Computed values

PBEsol (partly with r²SCAN force constants) + T-matrix and Boltzmann transport run on ZB indium phosphide, Nb_In center, neutral charge state, spin moment 2 μB, defect density 1×10²⁰ cm⁻³ (remark: the same calculation in r2SCAN missed its lab check; leaves out scattering by the defect's spin or reorientation; from a small supercell, whose images affect the defect strongly) finished: kL (T = 200 K) = 43.4 W m⁻¹ K⁻¹, kL (T = 400 K) = 22.4 W m⁻¹ K⁻¹, kL (T = 600 K) = 14.3 W m⁻¹ K⁻¹
HSE06 (partly with r²SCAN force constants) + T-matrix and Boltzmann transport run on indium gallium zinc oxide (ZnInGaO4) (R3m, no. 160), Si_Zn center, ordered approximant, 1e20 defects/cc, each with charge +2, excl. free-carrier scattering, directional avg. (remark: the same calculation in r2SCAN missed its lab check on dopants that give free carriers; the defect's scattering is probably a little low; the real, disordered material conducts heat much less well) finished: kL (T = 200 K) = 26.8 W m⁻¹ K⁻¹, kL (T = 400 K) = 13.2 W m⁻¹ K⁻¹, kL (T = 600 K) = 8.97 W m⁻¹ K⁻¹